DFT results

Q: What does MACE-MPA-0 (machine-learned potential) give for hexagonal NaNbSe$_{2}$ (P6$_{3}$/mmc) ((0001) biaxial strain, ε$_{∥}$ = +2.4%, ε$_{⊥}$ = 0) (remark: without LO-TO splitting)?
A: The highest optical phonon frequency at Γ is 260 cm⁻¹.

Q: What does PBE give for wurtzite HgTe (-1.2% equibiaxial strain in (11-20))?
A: The lattice parameter a is 4.673 angstrom, the length of lattice vector c is 7.625 angstrom, the ρ$_{calc}$ is 7.470 g/cm³, the average distance from each atom to its closest neighbor is 2.866 angstrom, the shortest bond length from Hg to its first coordination sphere is 2.866 angstrom and the longest Hg–neighbour distance in the first coordination sphere is 2.876 angstrom.
Experiment gives unstrained HgTe (F-43m) a density of 8.1 g/cm³.

Task: estimate the r2SCAN result for zinc blende SeZn.
Answer: calculated band gap E$_{g}$ 1.87 eV
Measurements on it find a band gap of 2.8 eV (cubic).

Q: What does PBEsol give for orthorhombic NbO$_{4}$Ta (Cmmm)?
A: The enthalpy of formation is -2.67 eV atom⁻¹.

Task: estimate the revTPSS result for Ta2NbCN2 (Cm) (remark: doubtful: it includes the strain energy of another functional's geometry).
Answer: total-energy difference E − E(ordered Amm2) -3.607 meV/atom

Task: estimate the MACE-MPA-0 (machine-learned potential) result for trigonal BiFeMoP (P3m1) (shear strain of +3.38% between the [0001] and [1-100] directions).
Answer: E(ε) − E(0) 1.714 meV/atom and shear stress component 0.861 GPa

Q: What does PBEsol give for cubic Mg$_{4}$O$_{7}$Te (F-43m) ((001) biaxial strain, ε$_{∥}$ = -3.6%, ε$_{⊥}$ = 0)?
A: The electron effective mass is 0.31 m_0.

Task: estimate the PBE result for rhombohedral Co$_{3}$Ni$_{2}$Pd$_{2}$ (R3m) ((0001) biaxial strain, ε$_{∥}$ = +1.6%, ε$_{⊥}$ = 0).
Answer: magnetic moment 1.04 μ_B/atom

Task: estimate the PBE result for tetragonal KLi$_{2}$NaSe$_{2}$ (P4mm) (-2% equibiaxial strain in (001)) (remark: doubtful).
Answer: longest Na–neighbour distance in the first coordination sphere 3.927 angstrom

Task: estimate the PBE result for tetragonal Li$_{2}$S$_{4}$SnSr (I-42m) (-1.2% uniaxial deformation along [100]).
Answer: orientationally averaged effective hole mass (harmonic average) 0.928 m_0, E(ε) − E(0) 0.633 meV/atom and uniaxial stress (tension positive) -0.723 GPa

Task: estimate the PBE result for a 2D sheet of GeSe (uniaxial strain ε$_{yy}$ = -1%, y in-plane and ⊥ shortest lattice vector).
Answer: ionisation energy 4.20 eV

Q: What does PBE give for chalcopyrite CuGaTe$_{2}$?
A: The cell volume per atom is 28.3 Å³/atom.